{"compound": "Sc3Ir2Zn", "space_group": "P4/mmm", "system": "(110) surface, 6.7 Å film", "method": "DFT-r2SCAN", "specific surface energy [J/m²]": 1.69}
{"compound": "Fe3Pt", "space_group": "P6_3/mmc, no. 194", "system": "(0001) surface plane, 14.9 Å film", "method": "DFT-PBEsol", "specific surface energy [J/m²]": 2.18}